Calculated properties

With hybrid HSE06, at 300 K with vibrations, we obtain for rhombohedral WZnN<sub>2</sub> in R3m, No. 160 a V(300 K) from first-order QHA with HSE06 of 10.52 A^3/atom.